When strontium palladium arsenide (SrPd$_{4}$As$_{3}$) (space group P4/mmm, #123) is calculated with r2SCAN, the interband ε2 (0.5 eV) is 48, the interband ε2 (0.75 eV) is 26, the interband ε2 (1 eV) is 24, the interband ε2 (1.25 eV) is 16, the interband ε2 (1.5 eV) is 11 and the interband ε2 (2 eV) is 15. When SnPt2Tb (space group #194) is calculated with r2SCAN, the absorption of a small sphere in water (400 to 700 nm) is 21 μm²/μm³ and the absorption of a small sphere in water (700 to 1350 nm) is 6.1 μm²/μm³. We ran r²SCAN+U on lutetium nickel titanium oxide (Lu$_{2}$NiTiO$_{6}$) (space group R$\bar{3}$, #148) and found that its energy above hull is 92 meV/atom and its density is 8.06 g/cm³. We ran r²SCAN+rVV10 on potassium rhodium phosphide (KRhP) (space group P4/nmm, #129) and found that its permittivity at 633 nm (ε1) is 2.8 and its permittivity at 633 nm (ε2) is 4.4. We ran r2SCAN on Hf3Zn2Al3 (space group Cmcm) and found that its states at the Fermi level per eV per atom of its element (Hf 5d) is 0.71, its states at the Fermi level per eV per atom of its element (Zn 3d) is 0.018 and its states at the Fermi level per eV per atom of its element (Al 3p) is 0.15. We ran r2SCAN on lanthanum cobalt arsenide (La$_{2}$Co$_{12}$As$_{7}$) (space group P$\bar{6}$, #174) and found that its plasma frequency is 1.90 eV, its rms Fermi velocity is 2.13 ×10⁵ m/s, its resistivity times mean free path is 32.9 ×10⁻¹⁶ Ω m², its lowest plasma frequency is 1.29 eV, its highest plasma frequency is 2.73 eV and its resistivity times mean free path along best axis is 16.3 ×10⁻¹⁶ Ω m². We ran r2SCAN on the Hf-Mn-Al compound HfMn$_{2}$Al$_{5}$ (space group I4/mmm, #139) and found that its resistivity times mean free path along worst axis is 38.7 ×10⁻¹⁶ Ω m² and its spin polarisation of current is -8 %. We ran r2SCAN on the Mn-Cu-Zn compound MnCu$_{2}$Zn$_{8}$ (space group P$\bar{1}$, #2) and found that its resistivity times mean free path along worst axis is 18.0 ×10⁻¹⁶ Ω m².